DFT results

formula & symmetry & system & theory & remark & result \\
\hline
elementary step cyclo[CH2CH2CH2CH2CH]* → cyclo[CH2CH2CH2CHCH]* + H* on the Mo(111) surface & - & - & optB88-vdW//rev-vdW-DF2 & not checked against measurements & reaction energy with each species adsorbed separately -0.53 eV \\
amorphous SiO2 film surface with an areal OH density of 4.1/nm² & - & tetrakis(dimethylamido)hafnium adsorbed on a full inhibitor layer of 1,2,4-triazole (bound by triazole + OH* → C2H2N3* + H2O; 3.4 per nm²), less one molecule per cell,, surface cell area 1.45 nm² & rev-vdW-DF2//r²SCAN+rVV10 & not checked against measurements; one patch of a glass that a learned potential made; the slab has a lower form & E_ads of the molecule (negative = bound) -0.96 eV \\
GaN & P63mc & ordered alloy with Sc on 1 of 2 Ga sites, wurtzite structure, neutral GaScN2 cell of symmetry P3m1, Sc fills whole (0001) planes, in shear on (10-10) along [-12-10], other stresses relaxed & GGA-PBEsol & - & shear stress (true) at 1.4% applied shear strain 0.96 GPa; shear stress (true) at 3.5% applied shear strain 2.37 GPa; shear stress (true) at 7% applied shear strain 4.50 GPa; shear stress (true) at 10.5% applied shear strain 6.15 GPa; shear stress (true) at 14% applied shear strain 7.23 GPa; shear stress (true) at 17.5% applied shear strain 7.60 GPa \\
bare TiN(100) & - & N atom (in H9NSi3; bonded to 3 Si, and to Ti of the surface) of reacted trisilylamine (rearranged), coverage 0.86 per nm² & r²SCAN ΔSCF on r²SCAN+rVV10 geometries & its lab check passed, but had no case like this; other products may be lower & N 1s core-electron binding energy (CEBE) from E_F on a scale anchored to one measured line 398.20 eV; N 1s relative binding energy (substrate line set to zero) 0.98 eV; initial-state contribution to the N 1s core-level shift relative to the substrate peak -0.13 eV; relaxation contribution to the N 1s chemical shift with respect to the substrate peak 1.11 eV \\
hydroxyl-terminated monoclinic-phase HfO2(-111) carrying 2.3 singly coordinated and 2.3 bridging OH groups per nm², after 1.5 OH groups per nm² were each replaced by one F & - & reaction OH(surface) + HF(g) → F(surface) + H2O(g), 1.31 nm² supercell & rev-vdW-DF2//r²SCAN+rVV10 & not checked against measurements & mean differential reaction energy over the range from zero to this coverage -0.53 eV; mean energy of reaction for raising the coverage from 0.8 per nm² to this value -0.52 eV \\
C14 HfAl2 & - & r2SCAN lattice parameters and atomic positions & r²SCAN + SOC + Boltzmann transport with a constant relaxation time & the same calculation in r2SCAN missed its lab check on Hall coefficients for a constant mean free path; a component's sign depends on the scattering that is assumed & weak-field ordinary Hall coefficient at 295 K with the magnetic field along the a axis 24.1 ×10⁻¹⁰ m³/C; ordinary Hall resistivity per unit field ρ_H/B at 295 K for weak B along c (negative for electron-like conduction) 2.14 ×10⁻¹⁰ m³/C; ordinary Hall coefficient R_0 in the weak-field limit at 295 K, averaged over directions (negative for electron-like carriers) 16.8 ×10⁻¹⁰ m³/C \\
gas-phase dissociation HiPr-amd → CH3CHNHC(CH3)NCH(CH3)2 + CH3 & - & parent molecule: N,N'-diisopropylacetamidine & ωB97M-V//ωB97X-D3(BJ) & not checked against measurements & BDE at 0 K 3.48 eV \\
gas-phase DI channel e⁻ + CoF(NH2) → 2e⁻ + Co(NH2)⁺ + F & - & - & CCSD(T)//ωB97X-D3(BJ) & not checked against measurements & minimum energy thermochemically required for the reaction at 0 K 12.82 eV \\
net ALD reaction Ni(CO)4(g) + 2 SiH3N(CH3)2(g) → NiSi2(s) + 4 H2(g) + 4 CO(g) + 2 CH3NCH2(g) & - & - & CCSD(T) with measured sublimation enthalpies and rev-vdW-DF2's formation energy of the solid & - & enthalpy of reaction at 298 K 2.97 eV \\
am-InGaZnO4 with a surface OH concentration of 6.9 per nm² & - & surface Ga atom (bonded to 5 O; 1.4 Å below the adsorbate-free surface's top heavy atom) beside intact adsorbed Si2Cl6, coverage 0.86 × 10¹⁴ cm⁻² & HSE06 ΔSCF on r²SCAN+rVV10 geometries & its lab check passed, but had no case like this; one small patch, and a learned potential made the glass; the surface is metastable, as it has a lower form; its calibration, in a metal, may not carry over; at best metastable, as a reacted form is lower; a bond of the surface opens & BE(Ga 2p3/2) relative to E_vac of the surface prior to adsorption (single-line experimental calibration) 1121.65 eV \\
gaseous Pt(CO) & - & name: carbonylplatinum & binary-encounter-Bethe (BEB) theory on Hartree-Fock orbitals with an ωB97M-V threshold & not checked against measurements; its ionization threshold is unsure; Hartree-Fock's electronic state may differ from DFT's & ⟨σ_ion v⟩ for Maxwellian electrons at kT_e = 2 eV 3.6e-16 m³/s; ⟨σ_ion v⟩ for Maxwellian electrons at kT_e = 3 eV 2.6e-15 m³/s; ⟨σ_ion v⟩ for Maxwellian electrons at kT_e = 5 eV 1.5e-14 m³/s; ⟨σ_ion v⟩ for Maxwellian electrons at kT_e = 10 eV 6.8e-14 m³/s \\
reaction Ni(tmeda)* → Ni(CH3N(CH3)CH2CHN(CH3)CH3)* + H* on Al/Ni-terminated NiAl(110) & - & tmeda: tetramethylethylenediamine & optB88-vdW//rev-vdW-DF2 & the same calculation in rev-vdW-DF2 missed its lab check; the barrier may be too low, as DFT didn't follow the whole path & transition-state energy relative to the adsorbed reactant 1.22 eV \\
rhenium germanide ReGe2 & C2/m, no. 12 & r²SCAN geometry, b < c < a setting & HSE06 + Boltzmann transport with a constant mean free path & not checked against measurements & transverse orbital magnetoresistance ratio averaged over three axes for field times mean free path of 100 T nm 1.9 %; transverse orbital magnetoresistance ratio averaged over three axes for field times mean free path of 1000 T nm 59 %; longitudinal orbital MR (three-axis average, field × mean free path = 100 T nm) 0.60 %; longitudinal orbital MR (three-axis average, field × mean free path = 1000 T nm) 13 % \\
the seventh intermediate in the aqueous cleavage of the Si-N bond of Si(NH2)2F-NHSiH3 (a cluster model of silicon nitride) by water (helped by H2PO4⁻) & - & 3 further explicit waters, etchant at 1 mol/L, associative path; at this point: adduct & ωB97M-V/SMD//B3LYP-D4 & - & Si-N Wiberg bond order (bond to the leaving group) 0.46; charge of the central Si in Knizia's intrinsic atomic orbital scheme 1.81 e; IAO charge q(N) of the leaving atom -0.94 e \\
SiFN(CH3)2(ads) → SiN(CH3)2(ads) + F(ads) on Ni-terminated δ-Ni2Si(100) (axes b < a < c) & - & - & harmonic transition-state theory on r²SCAN+rVV10//rev-vdW-DF2 & the same calculation in rev-vdW-DF2 missed its lab check on barriers & base-10 logarithm of the forward reaction rate constant in s⁻¹ at 200 °C -1.5; base-10 logarithm of the forward reaction rate constant in s⁻¹ at 300 °C 1.0; base-10 logarithm of the forward reaction rate constant in s⁻¹ at 400 °C 2.8; log10 of the reverse reaction rate per site in s⁻¹ at unit coverages and 300 °C 8.2 \\
amorphous In-Ga-Zn oxide (In:Ga:Zn = 2:2:1) & - & O atom (bonded to 3 In and 1 Zn; 2.42 Å from the defect) at interstitial H (charge +1; as a hydroxyl; nearest metals Zn at 2.4 Å, Zn at 2.6 Å, In at 2.7 Å, In at 2.7 Å and In at 2.8 Å) & r²SCAN & not checked against measurements; a learned potential made the glass; without the cell's charged background, about 0.2 eV higher per unit of positive charge; with the core hole its sign may differ & O 1s binding energy shift in the initial-state approximation, relative to the O mean in the pristine film -0.48 eV; defect-induced initial-state shift in the O 1s binding energy of the same atom 0.16 eV \\